Co4 Ti5 W1 (101) [P4/mmm], slab thickness = 11.8 Å | PBEsol | electronic DOS in a window of about ±0.2 eV centered on the Fermi energy: 1.236 states/eV per atom
Sr2BiF2 [I4/mmm], (101) surface, 15.5 Å film | SOGGA (remark: doubtful) | work function: 2.1 eV